DFT (LDA) gives a neutral B interstitial in WGe2 in #139 (27-atom supercell, W-rich conditions) (remark: doubtful: it includes the strain energy of another functional's geometry) an E_f of 3.43 eV.
DFT-PBEsol gives a neutral missing Ba atom in Ba2TiMnO6 in #225 (relative to the pure elements, supercell of 30 atoms) (remark: not the ground state; doubtful) an E_f of 8.55 eV.
DFT-PBE predicts that a neutral missing O atom (next to 3 Sn) in ordered Sn0.5Ge0.5O2 in #31 (relative to the pure elements, supercell of 24 atoms) has an E_f of 3.69 eV.
DFT-PBEsol gives a neutral S vacancy in a sheet of WMo2S6 (36-atom cell, from the pure elements) an E_f of 2.97 eV.